Simulation summary

1. Sr5Si2N6(11-1) surface (C2/c): r²SCAN ionisation energy 2.1 eV
2. LiCl·H2O(110) surface (Cmcm): r2SCAN+rVV10 ionisation energy 7.8 eV
3. wurtzite MgTe(10-10) surface: r²SCAN ionisation energy 6.1 eV
4. Cs2RbTeF(001) surface (Imma): r²SCAN ionisation energy 2.5 eV
5. BeZn5P4 (Pmmn), (101) surface: r²SCAN ionisation energy 4.7 eV
6. NaNO3(110) surface (P4_332): r2SCAN+rVV10 ionisation energy 6.3 eV
7. rubidium zinc selenide (Rb2Zn3Se4) (Ibam), (001) facet: r²SCAN ionisation energy 2.8 eV
8. KNaSbOF5(001) surface (P42_12): r²SCAN ionisation energy 7.9 eV